| crystal | case | theory | remark | result |
|---|---|---|---|---|
| Zn substituted for one Si atom in the top plane of the Si-terminated C49-TiSi₂(021) surface | axes a < c < b | r2SCAN+rVV10 on rescaled rev-vdW-DF2 geometries | the same calculation in rev-vdW-DF2 missed its lab check on pure metals; the real surface would probably be partly covered by its own adatoms; metastable, as the impurity lies lower away from the site | substitution energy (Zn taken from solid Zn, Si returned to solid Si) 0.48 eV; segregation energy (from the like site 5.4 Å deep, negative if this site is favored) -0.04 eV |
| substitutional Ti at the Zr site 4.6 Å below the Si-terminated ZrSi₂(021) surface | axes c < a < b | rev-vdW-DF2 | this method missed its lab check on pure metals | substitution energy (Ti taken from solid Ti, Zr returned to solid Zr) 0.55 eV |
| one Pd atom filling a single Si vacancy 3.3 Å beneath the Ni/Si-terminated (010) facet of NiSi | c > a > b cell setting | r2SCAN+rVV10 on rescaled rev-vdW-DF2 geometries | the same calculation in rev-vdW-DF2 missed its lab check on pure metals | substitution energy (Pd taken from solid Pd, Si returned to solid Si) 1.04 eV; segregation energy (from the like site 5.0 Å deep, negative if this site is favored) -0.53 eV |
| single H-for-Co substitution in the surface plane of CoSi₂(110) with mixed Co/Si termination | H at the side of the vacancy, vacancy formation included | r2SCAN+rVV10 on rescaled rev-vdW-DF2 geometries | the same calculation in rev-vdW-DF2 missed its lab check on pure metals | substitution energy (H taken from gaseous ½ H2, Co returned to ferromagnetic solid Co) 0.92 eV; segregation energy (from the like site 3.8 Å deep, negative if this site is favored) -1.47 eV |
| one Rh-for-Al substitution 1.1 Å deep in Al₃Ta(110) with Al termination | - | RPBE on rescaled rev-vdW-DF2 geometries | the same calculation in rev-vdW-DF2 missed its lab check on pure metals | substitution energy (Rh taken from solid Rh, Al returned to solid Al) -0.23 eV; segregation energy (from the like site 4.0 Å deep, negative if this site is favored) -0.85 eV |
| Al/Rh-terminated RhAl(110) with one Al atom 2.2 Å below the surface replaced by Nb | - | r2SCAN+rVV10 on rescaled rev-vdW-DF2 geometries | the same calculation in rev-vdW-DF2 missed its lab check on pure metals | substitution energy (Nb taken from solid Nb, Al returned to solid Al) 1.41 eV; segregation energy (from the like site 4.3 Å deep, negative if this site is favored) -0.54 eV |
| one Sc-for-Si substitution 4.6 Å deep in NiSi₂(111) with Si termination | - | rev-vdW-DF2 | this method missed its lab check on pure metals | substitution energy (Sc taken from solid Sc, Si returned to solid Si) -0.65 eV |
| Zr in place of one Ti atom 4.2 Å below the Al-terminated γ-TiAl(110) surface | indices of the four-atom cell | rev-vdW-DF2 | this method missed its lab check on pure metals | substitution energy (Zr taken from solid Zr, Ti returned to solid Ti) 0.09 eV |